The lithium–boron complex (Li_Mg–B_Mg) in magnesium oxide (charge 0, atom: Li with 6 O at 2.00 to 2.24 Å and 1 B at 2.43 Å, part of the defect) was studied in r²SCAN ΔSCF (remark: such values missed their lab check, which had only other elements), where its Li 1s binding energy minus that of lithium substituting for magnesium in charge state -1 equals 0.64 eV, its initial-state component of the Li 1s XPS chemical shift, referenced to lithium substituting for magnesium in the -1 charge state equals 0.69 eV and its final-state relaxation contribution to the Li 1s BE shift (reference: Li on the Mg sublattice at charge -1) equals -0.05 eV.

Li on Ga's site next to Ti on Ga's site in β-Ga2O3 [C2/m] (charge -1, on the Ga site with 6 O at 1.94 to 2.07 Å, atom: Li with 6 O at 1.96 to 2.33 Å, part of the defect) was studied in HSE06 ΔSCF on r²SCAN geometries (remark: such values missed their lab check, which had only other elements), where its Li 1s binding energy minus that of lithium substituting for gallium in charge state -2 equals 0.64 eV.